Calculated properties

Crystal & Symmetry & Functional & Result \\
\hline
Sn3SeS2 & P-3m1 & r2SCAN+rVV10 & zz component of the Se electric-field-gradient tensor in its principal axis system 3.11 ×10²¹ V/m²; asymmetry parameter of the electric field gradient at Se 0.00; zz component of the S electric-field-gradient tensor in its principal axis system -0.73 ×10²¹ V/m²; asymmetry parameter of the electric field gradient at S 0.00; S quadrupolar coupling constant C$_Q$ (absolute value) 1.22 MHz; highest NQR transition frequency for S 0.612 MHz \\
Ca$_2$Ni$_2$Ge & #15 & HSE06 & theoretical E$_g$ 0.00 eV \\
CaSn$_2$O$_3$ & #62 & r2SCAN+rVV10 & b-axis hole mass m$_h$,b 0.53 m_0; hole effective mass along c 2.2 m_0; m$_h$* along a 3.3 m_0 \\
MnP$_4$O$_{12}$ & #15 & r2SCAN+U & theoretical E$_g$ 0.82 eV \\
Ca2PdAg & P21/m & r2SCAN & mean atoms-in-molecules (AIM) charge on Ca 1.35 e; mean atoms-in-molecules (AIM) charge on Pd -1.57 e; mean atoms-in-molecules (AIM) charge on Ag -1.14 e \\
Nb$_2$RuPd$_6$ & #12 & r2SCAN & zz component of the Nb electric-field-gradient tensor in its principal axis system 1.18 ×10²¹ V/m²; asymmetry parameter of the electric field gradient at Nb 0.76; Nb quadrupolar coupling constant C$_Q$ (absolute value) 9.10 MHz; highest NQR transition frequency for Nb 1.44 MHz; zz component of the Ru electric-field-gradient tensor in its principal axis system -8.06 ×10²¹ V/m²; asymmetry parameter of the electric field gradient at Ru 0.13 \\
CeB2C2 & P4/mbm & r2SCAN & σ$_{abs}$/V for a small spherical nanoparticle in water at λ = 400–700 nm 18 μm²/μm³; σ$_{abs}$/V for a small spherical nanoparticle in water at λ = 700–1350 nm 14 μm²/μm³ \\
BaPdSc$_2$Se$_4$ & #63 & r2SCAN & average electron effective mass 1.10 m_0 \\